DFT results

Crystal & Space group & Case & Method & Remark & Result \\
\hline
Co1 Nb2 Si2(010) & C2/m & 5.5-Å-thick slab & PBEsol+DMFT & - & max. long-lived d moment (PM state) 0.253 μ_B; maximum short-time (τ = 0) d-shell moment 1.777 μ_B; quasiparticle mass enhancement factor m*/m$_{b}$ 1.240 \\
Ca1 Co2 Si2(100) & I4/mmm & 7.7-Å-thick slab & PBEsol+DMFT & - & max. long-lived d moment (PM state) 0.300 μ_B; maximum short-time (τ = 0) d-shell moment 1.359 μ_B; quasiparticle mass enhancement factor m*/m$_{b}$ 1.396 \\
Cu3 O3 S2 Sr2 & Imm2 & - & PBEsol+DMFT & - & max. long-lived d moment (PM state) 0.028 μ_B; maximum short-time (τ = 0) d-shell moment 0.581 μ_B; quasiparticle mass enhancement factor m*/m$_{b}$ 1.010 \\
YCuF6 & R-3 & - & PBEsol+DMFT & - & max. long-lived d moment (PM state) 1.789 μ_B; maximum short-time (τ = 0) d-shell moment 1.838 μ_B \\
Fe7B3 & P63mc & neutral Fe vacancy (site 1 of 3), 40-atom cell & PBEsol+DMFT & - & max. long-lived d moment (PM state) 1.157 μ_B; maximum short-time (τ = 0) d-shell moment 2.095 μ_B \\
Co1 Fe1 & P$\bar{3}$m1 & - & PBEsol+DMFT & - & max. long-lived d moment (PM state) 2.314 μ_B; maximum short-time (τ = 0) d-shell moment 2.630 μ_B \\
Ir2 Ti1 & Cmmm & - & PBEsol+DMFT & - & max. long-lived d moment (PM state) 0.055 μ_B; maximum short-time (τ = 0) d-shell moment 1.564 μ_B; quasiparticle mass enhancement factor m*/m$_{b}$ 1.033 \\
Cr2 F8 Mn1 Zn1 & C2/m & - & PBEsol+DMFT & not the ground state & max. long-lived d moment (PM state) 4.922 μ_B; maximum short-time (τ = 0) d-shell moment 4.930 μ_B \\